Computed values

Q: What does HSE06 give for an O vacancy with added 2 H near the interface of orthorhombic Hf0.5Zr0.5O2(100) on amorphous SiO2 (within orthorhombic-phase Hf₀.₅Zr₀.₅O₂ at a distance of 0.3 Å from interface 1) (remark: one site in one model; shallow levels aren't counted; the passivant doesn't stay bonded at the defect)?
A: The favoured charge state with the Fermi level at the valence band edge of orthorhombic Hf₀.₅Zr₀.₅O₂ is 4 e and the stable charge q for EF at the CBM of orthorhombic Hf₀.₅Zr₀.₅O₂ is -2 e.